DFT results

[r2SCAN+rVV10] GeH/BiTeI vdW heterojunction (remark: unreliable, as it has next to no gap): interlayer binding energy = 8.16 meV Å⁻², interfacial dipole step ΔV = 0.01 eV